Q: What does HSE06-D3(BJ)//r2SCAN+rVV10 with a ωB97M-V cluster correction give for the etch step (*O)2SiF2 + CH3F(g) → (*O)SiF3 + *OCH3 (CH3F breaking the Si-O back bond; once the site has reacted with 1 HF) on (101) surface of α-cristobalite SiO2 with 4.9 fluorine atoms per square nanometer (1.63 nm² cell) (remark: not checked against measurements)?
A: The binding energy of the reactant to the surface (negative if bound) is -0.25 eV and the product energy relative to the separated reactants is -0.27 eV.

Q: What does r2SCAN ΔSCF on r2SCAN+rVV10 geometries give for a Cl atom (bonded to Ga of the surface) of reacted HCl (split into Cl (on Ga) and H (on As)) on pristine GaAs(110) (coverage 0.74 per nm²) (remark: its lab check passed, but had no case like this; other products may be lower)?
A: The Cl 2p3/2 XPS peak position on a binding-energy scale zeroed at the adsorbate-free surface's vacuum level and calibrated with one measured line is 202.64 eV.

Task: estimate the rev-vdW-DF2//r2SCAN+rVV10 result for the reaction iPrOH → C3H7O* + H* (by C-H scission; iPrOH = isopropanol) on clean Mo(110) (1.12 nm² cell) (remark: r2SCAN+rVV10 missed its lab check on barriers).
Answer: activation barrier relative to the adsorbed state 0.69 eV and ΔE_TS (vs. separated reactants) -0.34 eV

Q: What does PBEsol on rescaled r2SCAN geometries give for interstitial C in Ru in P63/mmc (most stable site, C next to 6 Ru, C taken from diamond) (remark: the same calculation in r2SCAN missed its lab check on heats of solution)?
A: The solution energy without ZPE correction is 1.59 eV.